Simulation summary

Formula & Symmetry & Method & Volume [Å³/atom] \\
\hline
monoclinic ytterbium protactinium nitride Yb2PaN3 & C2/m, no. 12 & r2SCAN & 14.6 \\